Computed values

- β-Si3N4, iron-for-silicon substitution, charge -1, spin 5/2, about Cs symmetry, nucleus: N with 2 Si at 1.68 Å and 1 Fe at 1.90 Å, 1.9 Å from the atom with the most spin: PBEsol on HSE06 geometries isotropic part of the nitrogen-14 hyperfine tensor 4.75 MHz, nitrogen-14 anisotropic hyperfine parameter (A∥ − a)/2 -1.02 MHz, ¹⁴N quadrupole coupling constant e²qQ/h -1.04 MHz, N↑ − N↓ in the atom's Voronoi cell 0.219 electrons
- wurtzite GaN [P63mc], As on N's site, charge +1, spin 1/2, about C1 symmetry, nucleus: N with 4 Ga at 1.91 to 1.97 Å, 3.23 Å from the atom with the most spin: PBEsol on HSE06 geometries isotropic part of the nitrogen-14 hyperfine tensor 5.16 MHz, nitrogen-14 anisotropic hyperfine parameter (A∥ − a)/2 4.24 MHz, ¹⁴N quadrupole coupling constant e²qQ/h -0.35 MHz, N↑ − N↓ in the atom's Voronoi cell 0.082 electrons